First-principles data

## α-BiB$_{3}$O$_{6}$
r2SCANh results
net magnetic moment: 0.00 μB per atom

## Ta$_{4}$C$_{3}$SCl (No. 156)
DFT-r2SCAN results
net magnetic moment: 0.00 μB per atom

## RhSbAs (P21/c)
r2SCAN+rVV10 results
net magnetic moment: 0.00 μB per atom

## ZnMnS2 (Pmc21)
DFT-HSE06 results
net magnetic moment: 0.00 μB per atom

## MnReB$_{2}$ (No. 26)
DFT-r2SCAN results
net magnetic moment: 0.00 μB per atom

## Re$_{2}$WTi (No. 166)
DFT-PBEsol results
net magnetic moment: 0.00 μB per atom

## SrRhAl3Si3 (Pmm2)
DFT-r2SCAN results
net magnetic moment: 0.00 μB per atom

## CsNa$_{2}$Be$_{6}$B$_{5}$O$_{15}$ (No. 5)
DFT-r2SCAN results
net magnetic moment: 0.00 μB per atom

## WOF4 (I4)
DFT-r2SCAN results
net magnetic moment: 0.00 μB per atom

## Ir2Si3Te3 (R-3)
DFT-r2SCAN results
net magnetic moment: 0.00 μB per atom

## MoO(SO4) (P21/m)
r2SCAN+U results
net magnetic moment: 0.00 μB per atom

## BiAsO3 (R3c)
PBE0 results
net magnetic moment: 0.00 μB per atom

## VTaBaO$_{6}$ (No. 26)
r2SCAN+rVV10 results
net magnetic moment: 0.00 μB per atom

## Ga$_{2}$GeAs$_{2}$ (No. 160)
r2SCAN+rVV10 results
net magnetic moment: 0.00 μB per atom

## CdBeSi$_{2}$P$_{4}$ (No. 82)
DFT-HSE06 results
net magnetic moment: 0.00 μB per atom

## AlCuGeSiAs$_{4}$ (No. 82)
DFT-HSE06 results
net magnetic moment: 0.00 μB per atom